Computed values

crystal  space group  method  calculated band gap E<sub>g</sub> [eV]
monoclinic Ba<sub>3</sub>Al<sub>10</sub>TiO<sub>20</sub>  No. 12  HSE  5.11